Within HISS, Sn-site In in cassiterite (SnO2) (M_tot = 2 μ_B at q = +1, M_tot = 1 μ_B at q = 0) is found to have a mass-weighted displacement ΔQ between the charge states (+1/0) of 3.61 amu^½ Å and a largest displacement of an atom between the charge states (+1/0) of 0.19 Å.
A Zn atom (bonded to 4 O; 2.92 Å from the defect) at an O vacancy holding one H (charge -1; as H on metal; the missing O was bonded to 2 Ga and 1 Zn; nearest metals Ga at 1.5 Å, Ga at 1.7 Å, Zn at 2.3 Å, Ga at 3.2 Å and Ga at 3.3 Å) in amorphous In-Ga-Zn-O (In:Ga:Zn = 1:3:2) was studied in HSE06 on r2SCAN geometries (remark: such values missed their lab check; a learned potential made the glass; metals trap two of the electrons, and in HSE06 such forms are almost never as stable as charge +1), where its quadrupole coupling C_Q of ⁶⁷Zn equals 23.1 MHz.
Within RPBE//r2SCAN+rVV10, the reaction Mg-O-H* + TiCl4 → Mg-O-TiCl3* + HCl (next cycle's ligand exchange; following O-H* + MgCp2 → O-Mg(C5H5)* + CpH and then O-Mg(C5H5)* + H2O → O-Mg(OH)* + CpH; the grafted Mg is bonded to two O and one OH of the surface) on α-cristobalite SiO2(101) with 4.9 single silanols per nm² (1.63 nm² cell) (remark: not checked against measurements; the reference surface relaxed to a lower form; the starting fragment isn't quite the equation's) is found to have a reaction energy (from the separated reactants to the separated products) of -0.12 eV, a reaction energy (from the separated reactants to the separated products, at the best site found) of -0.22 eV, a reaction energy (from the separated reactants to the adsorbed products, before desorption) of -0.24 eV and a desorption energy of the gaseous product of 0.12 eV.
Within RPBE at r2SCAN's lattice, N-site F next to Ga-site Li in GaN (defect charge 0, Cs point symmetry) is found to have a mean distance from Li to 3 N neighbours (for the defect's Li, 72-site cell, one k-point) of 1.953 Å and a mean distance from F to 3 Ga neighbours (for the defect's F, 72-site cell, one k-point) of 2.153 Å.
Within DD-r2SCAN, an As-on-Ga antisite in CuAu-I ordered In0.5Ga0.5As (M_tot = 1 μ_B at q = +1, M_tot = 0 μ_B at q = 0) is found to have a mass-weighted displacement ΔQ between the charge states (+1/0) of 2.11 amu^½ Å and a largest displacement of an atom between the charge states (+1/0) of 0.09 Å.
a lone Pb ad-atom on Ru(10-10) was studied in transition-state theory on r2SCAN+rVV10 with PBEsol's prefactor (remark: this method missed its lab check on barriers; the slab's magnetism may be an artefact), where its rate per path of hopping in the second easiest direction (25 °C) equals 5e-06 s⁻¹, its rate per path of hopping in the second easiest direction (100 °C) equals 0.016 s⁻¹, its rate per path of hopping in the second easiest direction (250 °C) equals 150 s⁻¹ and its rate per path of hopping in the second easiest direction (400 °C) equals 25000 s⁻¹.
Within LAK ΔSCF on r2SCAN geometries, a Ga atom (with a share of the trapped electrons; neighbours O at 1.87, 1.87 and 1.88 Å; nearest metal Ga at 2.44 Å; 1.56 Å from the defect) at an O vacancy (charge 0; the missing O was bonded to 2 Ga and 1 Zn; nearest metals Ga at 1.6 Å, Ga at 1.7 Å, Zn at 2.7 Å, Ga at 3.4 Å and Zn at 3.5 Å) in amorphous In-Ga-Zn-O (In:Ga:Zn = 2:3:1) (remark: not checked against measurements; a learned potential made the glass) is found to have a core-level Ga 2p binding-energy shift (relative to its element's mean in the defect-free film) of -0.25 eV.
Al on Zn's site near the interface of amorphous Al2O3 on amorphous InGaZn4O7 (2.4 Å into the amorphous InGaZn4O7 from interface 2, at a site bonded to 4 O, Fermi level at the VBM of amorphous InGaZn4O7, against fcc Al and hcp Zn) was studied in hybrid DFT (HSE06) (remark: one site in one model; a hybrid's energy for a metal is a doubtful reference; not checked against measurements), where its formation energy (charge +1) equals -6.05 eV.
Within rev-vdW-DF2, an ordered monolayer of the carboxylic acid C8H8O2 (R-COOH → RCOO* + ½ H2, R = benzyl) on Pt(111) (clean surface) (remark: this kind of calculation missed its lab check) is found to have a packing density with the lowest energy per molecule (out of 3.75, 4.28 and 5) of 3.75 molecules/nm².
Within r2SCAN+rVV10 with HSE06 band edges, Rh on In's site in zinc-blende InSb (space group F-43m) (in the growth that favours it most, with chemical potentials relative to the elements of -1.05 eV for Rh and -0.17 eV for In) (remark: an unsure finite-size correction; not checked against measurements) is found to have a formation energy with Fermi level at valence band top (charge 0) of 2.41 eV, a formation energy with Fermi level at valence band top (charge -1) of 2.97 eV, a formation energy with Fermi level at valence band top (charge -2) of 3.85 eV and a formation energy with Fermi level in mid gap of 2.41 eV.
Within r2SCAN with a full core hole, an O atom (neighbours Zn at 1.89 Å (which has 3 O), In at 2.20 Å (6 O), In at 2.23 Å (6 O), In at 2.25 Å (6 O)) in amorphous In-Ga-Zn-O (In:Ga:Zn = 3:1:1) (pristine, quenched model 5, 1 eV broadening, energies calibrated against the measured ZnO peak) (remark: such values missed their lab check; a learned potential made the glass) is found to have an onset of the O K-edge absorption (where the cross-section reaches 0.25 Mb) of 532.20 eV, a centroid of the O K-edge absorption (over 528 to 548 eV) of 537.81 eV, a peak energy of the O K-edge absorption (1st of 2 peaks) of 534.3 eV and a peak energy of the O K-edge absorption (2nd of 2 peaks) of 538.5 eV.
a-Ti54Si36O10 (formed by rapid cooling of the melt) was studied in DFT-PBEsol (remark: a learned potential made the glass), where its density of states at the Fermi level equals 0.71 states/(eV atom).
an isolated manganese adatom on the (110) surface of copper subjected to 1.5% tensile biaxial strain was studied in transition-state theory on RPBE with r2SCAN+rVV10's prefactor (remark: not checked against measurements; the prefactor is assumed, and may be tenfold off), where its rate per path of exchange with a surface atom (25 °C) equals 6.6e+09 s⁻¹, its rate per path of exchange with a surface atom (100 °C) equals 2e+10 s⁻¹ and its rate per path of exchange with a surface atom (250 °C) equals 7.4e+10 s⁻¹.
An I atom (bonded to Si of the surface) of reacted SiH2I2 (split into H2ISi (on Ge) and I (on Si)) on (OH + H)/Si0.5Ge0.5(100) (Si–OH and Ge–H on each dimer, alternate sides of the row) (0.82 nm⁻² coverage) was studied in r2SCAN ΔSCF on r2SCAN+rVV10 geometries (remark: not checked against measurements; one random arrangement of the alloy; other products may be lower), where its core-level I 3d5/2 binding-energy shift (relative to I bonded to Si in gaseous SiH2I2) equals -2.41 eV, its initial-state part of the I 3d5/2 shift (relative to I bonded to Si in gaseous SiH2I2) equals -0.46 eV and its final-state (screening) part of the I 3d5/2 shift (relative to I bonded to Si in gaseous SiH2I2) equals -1.95 eV.
A F self-interstitial next to a H interstitial in CaF2 (space group Fm-3m) (charge 0, C3v symmetry, local vibrational mode: the 3rd highest of 4) was studied in RPBE at r2SCAN's lattice, where its harmonic wavenumber equals 530 cm-1.
Hafnium on the titanium sublattice at the γus configuration for (10-10) slip by 1/3[-12-10] in Ti (space group P63/mmc) was studied in DFT (r2SCAN) (remark: not checked against measurements; this method probably overstates the magnetism), where its segregation energy (on the site nearest the fault plane, negative if bound) equals -0.221 eV.